compound & space group & case & functional & remark & result \\
\hline
Ca₂GeP₂ & Cmc2₁, #36 & (100)-oriented surface, 3.8 Å film & PBEsol & - & electron affinity 1.77 eV \\
Co5Ni2Ge4 & P3m1 & neutral Co-on-Ni antisite (14-fold site), 33-atom cell, from the pure elements & SevenNet-l3i5 (machine-learned potential) & - & formation energy 0.33 eV \\
BiWSc₂O₈ & Cmmm, #65 & (010)-oriented surface, 10.3 Å film & HSE06 & - & work function 6.12 eV \\
ordered RuAl₀.₅Ga₁.₅ & C2, #5 & - & HSE06 & - & computed band gap 0.60 eV \\
FeCo3N4 & P-43m & - & PET-OMat-S (machine-learned potential) & - & bulk modulus 254 GPa \\
CoCuAgAl2 & Cmcm & - & PBEsol+SOC & - & density of states within about 0.4 eV of the Fermi level 0.761 states/eV per atom; largest spin moment on one atom 1.634 μB; largest orbital moment on one atom, in size 0.114 μB \\
Cs₂IrF₆ (caesium hexafluoroiridate(IV)) & Fm-3m, #225 & v_Cs (q = 0), 36-atom cell & r2SCAN & - & mean outward shift of the defect site's first shell of neighbours 0.085 Å; largest shift of a host atom 0.094 Å \\
La₂TeS₂ & Fddd, #70 & - & r2SCAN & - & formation energy -2.24 eV per atom \\
Ga₃NiAg₂La₃ & P-62m, #189 & - & PBEsol & - & volume 21.5 Å³ per atom \\
SnVS₂Se₂ & P-3m1, #164 & Sb_Sn, 1 in 4 & mBEEF & - & density of states within about 0.4 eV of the Fermi level 0.362 states/eV per atom; spin polarisation near the Fermi level 65.05 %; net spin moment of the cell 4.427 μB; largest spin moment on one atom 1.612 μB \\
CuSr & R-3m, #166 & - & r2SCAN & - & density of states within about 0.2 eV of the Fermi level 0.544 states/eV per atom \\
ordered PbHf₀.₅Ti₀.₅O₃ & P-1, #2 & - & r2SCAN & - & computed widest gap near the Fermi level 2.993 eV; computed gap between filled and empty levels 2.993 eV \\
InMg₂NaSe₄ & I-42m, #121 & - & r2SCAN & - & formation energy -1.22 eV per atom \\
Nb7Au & P4/mmm & neutral B interstitial, 32-atom cell, Au-rich & r2SCAN+rVV10 & - & formation energy 0.57 eV \\
SnS (stannous sulfide) & P4/nmm, #129 & (110)-oriented surface, 8.8 Å film & PBEsol & - & surface energy 0.28 J/m² \\
InBP₂ & R3m, #160 & (11-20)-oriented surface, 3.6 Å film & HSE06 & doubtful: this k-mesh is coarse for a metal & electron affinity 4.00 eV \\